Calculated properties

Q: What does PBEsol on HSE06 geometries give for a complex of a Nb dopant on a Hf site and a Si dopant on a Hf site (Nb<sub>Hf</sub>–Si<sub>Hf</sub>) in baddeleyite-type hafnia (charge -2, spin 1/2, about C1 symmetry, nucleus: O with 1 Si at 1.70 Å and 2 Hf at 2.11 to 2.15 Å, 4.55 Å from the atom with the most spin) (remark: may be spin-contaminated)?
A: The isotropic ¹⁷O hyperfine coupling a is 26.9 MHz, the axial ¹⁷O hyperfine coupling b (A∥ = a + 2b) is 6.85 MHz, the quadrupole coupling eQVzz/h of ¹⁷O is 2.20 MHz and the net spin on the atom (in its Voronoi cell) is -0.040 electrons.

Q: What does DD-PBE0 on HSE06 geometries give for a Pb dopant on a Ga site (Pb<sub>Ga</sub>) in beta-gallium(III) oxide [C2/m, No. 12] (charge 0, spin 1/2, on the Ga site with 6 O at a mean 2.00 Å, about Cs symmetry, nucleus: O with 3 Ga at 1.87 to 2.07 Å and 1 Pb at 2.28 Å, 2.28 Å from the atom with the most spin) (remark: this charge is never the stable one)?
A: The isotropic ¹⁷O hyperfine coupling a is -57.4 MHz, the axial ¹⁷O hyperfine coupling b (A∥ = a + 2b) is -14.3 MHz, the quadrupole coupling eQVzz/h of ¹⁷O is -2.63 MHz and the net spin on the atom (in its Voronoi cell) is 0.085 electrons.